RPBE//r²SCAN+rVV10 predicts that the etch step (*O)SiF3 + CH3F(g) → *OCH3 + SiF4(g) (CH3F breaking the last Si-O back bond; once the site has reacted with 1 HF) on amorphous SiO₂ slab carrying 4.1 F atoms per nm² of surface (at the Si that starts bonded to F at 1.56, F at 1.57, F at 1.57 and O at 1.61 Å, whose 1.61 Å bond breaks, 1.45 nm² cell) (remark: not checked against measurements; a better way to the gas may need less; one patch of a glass that a learned potential made; one site of one small amorphous model; the surface is metastable, as it has a lower form) has an energy required to desorb the volatile reaction product of -0.18 eV.